According to transition-state theory on rev-vdW-DF2//r2SCAN+rVV10, the reaction RuCp2 → C10H9Ru* + H* (by C-H scission, on the surface's metal atoms; RuCp2 = bis(cyclopentadienyl)ruthenium) at a full inhibitor layer of butanal (bound by butanal → C4H7O* + ½ H2; 5.6 per nm²) on clean (100) surface of TiN (1.78 nm² cell, gas at 10 Pa) (remark: not checked against measurements; from a constrained structure, not a true saddle; its electronic state is in doubt; with estimated vibrations) has a decadic logarithm of the rate coefficient in s⁻¹ for reaction out of the adsorbed state at 250 °C of -41.3.
According to transition-state theory on rev-vdW-DF2//r2SCAN+rVV10, the reaction BuSH → SH* + C4H9* (BuSH = butanethiol) on Cu (111), bare (0.88 nm² cell, gas at 10 Pa) (remark: this method missed its lab check on sticking probabilities; with estimated vibrations) has a decadic logarithm of the rate coefficient in s⁻¹ for reaction out of the adsorbed state at 250 °C of 3.2.
At the transition-state theory on ωB97M-V//r2SCAN+rVV10 level, the reaction SiMe2(C2H4CF3)(NMe2) → SiMe2(C2H4CF3)* + NMe2* (SiMe2(C2H4CF3)(NMe2) = (dimethylamino)dimethyl(3,3,3-trifluoropropyl)silane) on a-Al2O3 with a surface OH coverage of 7.2 per nm² (1.11 nm² cell, gas at 10 Pa) (remark: r2SCAN+rVV10 missed its lab check on sticking probabilities; crowded by its periodic images; one patch of a glass that a learned potential made; other bonds change too; the slab has a lower form; with estimated vibrations) shows a decadic logarithm of the rate coefficient in s⁻¹ for reaction out of the adsorbed state at 250 °C of -3.8.
At the transition-state theory on rev-vdW-DF2//r2SCAN+rVV10 level, the reaction [C2H3O2]* + RuCp2 → C5H5* + [C2H3O2]Ru(C5H5) (RuCp2 = bis(cyclopentadienyl)ruthenium) at a full inhibitor layer of acetic acid (bound by AcOH + OH* → C2H3O2* + H2O; 0.7 per nm²) on methylated amorphous SiO2 (a model of SiOCH), with 2.8 Si-CH3 and 1.4 OH per nm² (1.45 nm² cell, gas at 10 Pa) (remark: not checked against measurements; a higher saddle may lie on the way; from a constrained structure, not a true saddle; one patch of a glass that a learned potential made; the slab may have a lower form; with estimated vibrations) shows a decadic logarithm of the rate coefficient in s⁻¹ for reaction out of the adsorbed state at 250 °C of -20.9.
At the transition-state theory on optB88-vdW//r2SCAN+rVV10 level, the reaction [C4H7O2]* + MoCl5 → Cl* + [C4H7O2]MoCl4 at a full inhibitor layer of butanoic acid (bound by nPrCOOH + NH2* → C4H7O2* + NH3; 4.3 per nm²), less one molecule per cell, on amorphous Si3N4 surface with 4.3 NH2 nm⁻² and 4.3 NH nm⁻² (1.16 nm² cell, gas at 10 Pa) (remark: not checked against measurements; an unconfirmed saddle; its edge-sharing tetrahedra may be unusually reactive; one patch of a glass that a learned potential made; the slab has a lower form; with estimated vibrations) shows a decadic logarithm of the rate coefficient in s⁻¹ for reaction out of the adsorbed state at 400 °C of -3.0.
At the transition-state theory on rev-vdW-DF2//r2SCAN+rVV10 level, the reaction Ru(chd)(CO)3 → Ru(CO)3* + chd* (with further changes of bonds; Ru(chd)(CO)3 = tricarbonyl(1,3-cyclohexadiene)ruthenium) on bare C54-TiSi2(001) (1.57 nm² cell, gas at 10 Pa) (remark: this method missed its lab check on sticking probabilities; a lower path may exist; includes a rearrangement of the surface; other bonds change too; the adsorbed molecule has a nearly broken bond; the slab has a lower form) shows a decadic logarithm of the rate coefficient in s⁻¹ for reaction out of the adsorbed state at 250 °C of 6.8.
According to transition-state theory on rev-vdW-DF2//r2SCAN+rVV10, the reaction Hf(MeCp)2Me(OMe) → Hf(MeCp)2(OMe)* + Me* (Hf(MeCp)2Me(OMe) = methoxo(methyl)bis(methylcyclopentadienyl)hafnium) at a full inhibitor layer of (dimethylamino)trimethylsilane (bound by SiMe3(NMe2) → SiC5H14N* + ½ H2; 2.0 per nm²) on bare W(110) (1.48 nm² cell, gas at 10 Pa) (remark: not checked against measurements; an unconfirmed saddle; the inhibitors move aside, over an unknown barrier; with estimated vibrations) has a decadic logarithm of the rate coefficient in s⁻¹ for reaction out of the adsorbed state at 250 °C of -6.9.
At the transition-state theory on optB88-vdW//r2SCAN+rVV10 level, the reaction MoO2Cl2 → MoOCl2* + O* at a full inhibitor layer of ethanol (bound by EtOH → C2H5O* + ½ H2; 5.9 per nm²) on Mo (110), bare (1.54 nm² cell, gas at 10 Pa) (remark: not checked against measurements; from a constrained structure, not a true saddle; the adsorbed precursor is ionized, so this holds only at about one per cell; the inhibitors move aside, over an unknown barrier; the rate leaves out the wait in a deeper state, so may be far too fast; the top may be a constrained point on the way into the layer; with estimated vibrations) shows a decadic logarithm of the rate coefficient in s⁻¹ for reaction out of the adsorbed state at 400 °C of 9.0.
According to transition-state theory on optB88-vdW//r2SCAN+rVV10, the reaction O-H* + Ru(tmm)(CO)3 → O-Ru(CO)3(tmm·H)* (Ru(tmm)(CO)3 = tricarbonyl(trimethylenemethane)ruthenium) at a full inhibitor layer of bis(dimethylamino)dimethylsilane (bound by SiMe2(NMe2)2 + H* → SiC4H12N* + C2H7N; 1.7 per nm²) on a-HfO2 with a surface OH coverage of 6.7 per nm² (1.19 nm² cell, gas at 10 Pa) (remark: not checked against measurements; one patch of a glass that a learned potential made; with estimated vibrations) has a decadic logarithm of the rate coefficient in s⁻¹ for reaction out of the adsorbed state at 250 °C of -8.3.
According to transition-state theory on rev-vdW-DF2//r2SCAN+rVV10, the reaction [CHO2]* + Ru(tmm)(CO)3 → [CHO2]Ru(tmm)(CO)2* + CO (Ru(tmm)(CO)3 = tricarbonyl(trimethylenemethane)ruthenium) at a full inhibitor layer of HCOOH (bound by HCOOH → CHO2* + ½ H2; 7.6 per nm²) on Ru (0001), bare (1.57 nm² cell, gas at 10 Pa) (remark: not checked against measurements; an unconfirmed saddle; with estimated vibrations) has a decadic logarithm of the rate coefficient in s⁻¹ for reaction out of the adsorbed state at 250 °C of -9.5.
According to transition-state theory on rev-vdW-DF2//r2SCAN+rVV10, the reaction [C4H9S]* + MoO2Cl2 → Cl* + [C4H9S]MoO2Cl at a full inhibitor layer of butanethiol (bound by BuSH + OH* → C4H9S* + H2O; 4.1 per nm²), less one molecule per cell, on amorphous MoO3 surface bearing 4.1 OH groups per square nanometer, a model of the native oxide on Mo metal (1.46 nm² cell, gas at 10 Pa) (remark: not checked against measurements; from a constrained structure, not a true saddle; one patch of a glass that a learned potential made; with estimated vibrations) has a decadic logarithm of the rate coefficient in s⁻¹ for reaction out of the adsorbed state at 400 °C of 4.0.
At the transition-state theory on HSE06-D3(BJ)//r2SCAN+rVV10 level, the reaction O-H* + MoCl5 → O-MoCl4* + HCl at a full inhibitor layer of butylphosphonic acid (bound by BuPO3H2 + OH* → PC4H10O3* + H2O; 4.5 per nm²), less one molecule per cell, on hydroxylated monoclinic ZrO2(-111), with 4.5 bridging OH per nm² (1.33 nm² cell, gas at 10 Pa) (remark: not checked against measurements; an unconfirmed saddle; the reference layer relaxed to a lower form; with estimated vibrations) shows a decadic logarithm of the rate coefficient in s⁻¹ for reaction out of the adsorbed state at 400 °C of 1.8.